Computed values

With r2SCAN+rVV10, we obtain for a shorted capacitor of wurtzite AlN (0001) between V(111) electrodes (8 cation planes thick, bcc V strained to fit the film, abrupt single-domain model) (remark: not checked against measurements; an electrode reconstructed) an out-of-plane polarization ratio P_mid-film/P_bulk of 100 %.
With r2SCAN+rVV10, we obtain for a polar orthorhombic Hf0.5Zr0.5O2(111) thin film (space group Pca2_1) with iridium (111) top and bottom electrodes shorted together (6 cation planes thick, ordered alloy, fcc Ir strained to fit the film, abrupt single-domain model, polarization counted from cubic fluorite, with 1/2 O removed for each outermost cation at its top interface, polarized away from the top interface) (remark: not checked against measurements) an out-of-plane polarization ratio P_mid-film/P_bulk of 108 %.
Calculations on a wurtzite Al0.67Sc0.33N(0001) thin-film capacitor with its top and bottom Mo(110) electrodes shorted together (8 cation planes thick, ordered alloy with zigzag chains of the rarer cation, bcc Mo strained to fit the film, abrupt single-domain model, with Al in place of the metal of the electrode's first plane at its top interface, polarized away from the top interface) with r2SCAN+rVV10 (remark: not checked against measurements; an electrode reconstructed) yield an out-of-plane polarization ratio P_mid-film/P_bulk of 105 %.
With r2SCAN+rVV10, we obtain for a wurtzite Ga0.67Sc0.33N(0001) thin film sandwiched between CoAl(110) electrodes under short-circuit conditions (8 cation monolayers, alloy ordered with zigzag chains of the minor cation, misfit taken up by straining the CsCl-type CoAl, atomically abrupt interfaces, no domain walls) (remark: not checked against measurements; the electrode is strained by up to 6.6%) an out-of-plane polarization ratio P_mid-film/P_bulk of 103 %.
Calculations on a shorted capacitor of polar (Pca21) Hf0.5Zr0.5O2 (111) between Pt(111) electrodes (6 cation planes thick, ordered alloy, fcc Pt strained to fit the film, abrupt single-domain model, polarization counted from cubic fluorite, with 1/2 H added for each outermost cation at its top interface, polarized toward the top interface) with r2SCAN+rVV10 (remark: not checked against measurements; an electrode reconstructed) yield an out-of-plane polarization ratio P_mid-film/P_bulk of 94 %.
With r2SCAN+rVV10, we obtain for a shorted FeCAP made of (001)-oriented Pca21 HfO2 and Mo(110) electrodes (8 cation planes thick, bcc Mo strained to fit the film, abrupt single-domain model, polarization counted from cubic fluorite, with 1/2 O removed for each outermost cation at its top interface, polarized away from the top interface) (remark: not checked against measurements) an out-of-plane polarization ratio P_mid-film/P_bulk of 108 %.
With r2SCAN+rVV10, we obtain for a short-circuited CoAl/PbZr0.5Ti0.5O3/CoAl (001) heterostructure with Co-terminated CoAl and with PbZr0.5Ti0.5O3 in the tetragonal P4mm phase (17 cation planes thick, ending in (Zr,Ti)O2, ordered alloy, CsCl-type CoAl strained to fit the film, abrupt single-domain model) (remark: not checked against measurements; a band edge is near the Fermi level in r2SCAN+rVV10, so carriers may spill into the film) an out-of-plane polarization ratio P_mid-film/P_bulk of 90 %.
With r2SCAN+rVV10, we obtain for a shorted FeCAP made of (111)-oriented Pca21 ZrO2 and Ru(0001) electrodes (6 cation planes thick, hcp Ru strained to fit the film, abrupt single-domain model, polarization counted from cubic fluorite, with 1/2 N added for each outermost cation at its top interface, polarized toward the top interface) (remark: not checked against measurements) an out-of-plane polarization ratio P_mid-film/P_bulk of 121 %.